Simulation summary

a Ge vacancy near the interface of Al2O3 on Ge(001), 7.6 Å into the Ge from interface 1, the upper (001) face of Ge against Al2O3, at a site bonded to 4 Ge; HSE06 (remark: one site in one model); net spin magnetic moment in charge state 0 0.00 μB; shortest Ge–Ge internuclear distance across the vacancy with defect charge q = 0 3.13 Å
Zn_Al defect near the interface between amorphous Al₂O₃ and the amorphous In₃GaZn₂O₈ beneath it, site in the amorphous Al₂O₃ film, 1.2 Å off interface 2, CN = 4 (O); HSE06 (remark: one site in one model); net spin magnetic moment in charge state 0 1 μB; nearest-neighbor distance of the Zn atom, to O, charge state 0 1.888 Å; IAO charge of the Zn atom, charge state 0 1.54 e; largest Hirshfeld atomic magnetic moment, on O, in charge state 0 0.53 μB
one O atom on free-standing graphene with a divacancy whose 4 rim atoms each carry one H, placed at its deepest site; rev-vdW-DF2 on r2SCAN+rVV10 geometries (remark: a lower state that displaces an atom of the sheet isn't counted); net spin moment 1.74 μB
C dangling bond (backed by three C, a C on a Si site of the top layer) with added O near the interface of SiO2 on the polar faces of 4H-SiC (model 4), 1.1 Å deep in 4H-SiC, interface 1, Si-face (0001) 4H-SiC/SiO₂; HSE06 (remark: one site in one model; the defect moves or rebonds away from this site; its depth differs with its charge); net spin magnetic moment in charge state -1 0.00 μB; nearest-neighbor distance of the O atom, to C, charge state -1 1.207 Å; IAO charge of the O atom, charge state -1 -0.45 e
H interstitial near the amorphous HfO₂/monolayer MoS₂ interface, distance to interface 2 = 0.5 Å, in a-HfO₂, CN(O) = 1 at q = +1, CN(Hf) = 1 at q = -1; HSE06+D3(BJ) (remark: one site in one model); net spin magnetic moment in charge state -1 0.00 μB; nearest-neighbor distance of the H atom, to Hf, charge state -1 1.947 Å; IAO charge of the H atom, charge state -1 -0.40 e
In_Hf defect near the interface between amorphous HfO₂ and the amorphous InGa₃Zn₂O₈ beneath it, site in the amorphous HfO₂ film, 5.7 Å off interface 1, CN = 7 (O); HSE06 (remark: one site in one model); net spin magnetic moment in charge state +1 0.00 μB; nearest-neighbor distance of the In atom, to O, charge state +1 2.129 Å; IAO charge of the In atom, charge state +1 1.21 e
C_O with added H near the a-Al₂O₃/a-InGaZn₄O₇ interface, within non-crystalline Al₂O₃, 0.3 Å from interface no. 1; HSE06 (remark: one site in one model); net spin magnetic moment in charge state 0 1 μB; largest Hirshfeld atomic magnetic moment, on C, in charge state 0 0.51 μB
interstitial H near the interface of amorphous Al2O3 on SnO(001), 5.3 Å into the SnO layer from interface 2, coordination 1 O (q = +1) and 2 Sn (q = -1); HSE06+D3(BJ) (remark: one site in one model); net spin magnetic moment in charge state +1 0.00 μB; nearest-neighbor distance of the H atom, to O, charge state +1 0.984 Å; IAO charge of the H atom, charge state +1 0.32 e
interstitial H near the interface of HfO2/SiO2 on Si(001), 1.4 Å into the amorphous SiO2 from interface 1, the upper (001) face of Si against SiO2, bonded to 2 Si at charge +1, bonded to 1 Si at charge -1; HSE06 (remark: one site in one model; its rebonding leaves an atom further out short of a bond); net spin magnetic moment in charge state 0 1 μB; nearest-neighbor distance of the H atom, to Si, charge state 0 1.488 Å; IAO charge of the H atom, charge state 0 -0.16 e; largest Hirshfeld atomic magnetic moment, on Si, in charge state 0 0.50 μB
a-SiOₓ with x = 1.5 and one extra W atom, charge q = +1, average of all cells; r²SCAN (remark: the glass is a bond-switching model); total magnetization at the starting point of the migration path 2 μB; closest-atom distance from W at the starting site for migration 2.09 Å; distortion energy of the amorphous matrix in the initial state of migration 5.06 eV
As-for-Se substitution in a freestanding 1T-phase HfSe₂ monolayer; HSE06 (remark: a carrier spreads over the cell; such sites, shapes and spins missed their lab check); total spin magnetisation (q = 0) 1 μB; nearest-neighbor distance of the As atom (to Hf) in the 0 charge state 2.62 Å; Bader charge of the As atom in charge state 0 -1.17 e
interstitial H near the interface of SiO₂ on Si₀.₇₅Ge₀.₂₅(110) strained to Si, distance to interface 1 = 1.3 Å, in a-SiO₂, CN(O) = 1 at q = +1, CN(Si) = 1 at q = -1; HSE06 (remark: one site in one model; its rebonding leaves an atom further out short of a bond); net spin magnetic moment in charge state -1 0.00 μB; nearest-neighbor distance of the H atom, to Si, charge state -1 1.506 Å; IAO charge of the H atom, charge state -1 -0.15 e